Computed values

## (-111) facet of monoclinic HfO2 hydroxylated to 2.3 terminal and 2.3 bridging OH sites per nm², band of the antisymmetric stretch of H bonded to Hf and Si (the lower in wavenumber of 2 such; one mode per cell) at the reacting site after the step O-H* + SiH3(NSi2H6) → O-SiH3* + disilazane, 1.3 nm² per periodic cell
r²SCAN+rVV10 results
remark: not checked against measurements; the product may have lower forms
IR band intensity per simulation cell (electric field along the surface normal): 88 km/mol